Calculated properties

LDA gives ZrCl4 (zirconium(IV) chloride) (P2/c, monoclinic) (strained +2.25% in shear between [010] and [001]) an energy difference ΔE with respect to the unstrained lattice of 0.465 meV/atom and a shear stress τ of 0.267 GPa.